ZnBi2 (P-3m1), +1.8% shear strain between [1-100] and [0001] / OFR2 / mean Fermi velocity ⟨vF⟩: 6.966 10⁵ m/s
B2 CoGa, ε_[001] = +3.6%, uniaxial / r²SCAN-L / mean Fermi velocity ⟨vF⟩: 2.965 10⁵ m/s / energy difference ΔE with respect to the unstrained lattice: 2.799 meV/atom / tension-positive uniaxial stress: 1.505 GPa
Sr2CoGe (R3m), +2% uniaxial strain along [0001] / SG4 (remark: doubtful) / mean Fermi velocity ⟨vF⟩: 2.649 10⁵ m/s
TiNi2Pt (P4/mmm), -3% biaxial strain in the (001) plane / PBEsol / mean Fermi velocity ⟨vF⟩: 3.198 10⁵ m/s / energy difference ΔE with respect to the unstrained lattice: 29.25 meV/atom / mean biaxial stress (tension positive): -12.96 GPa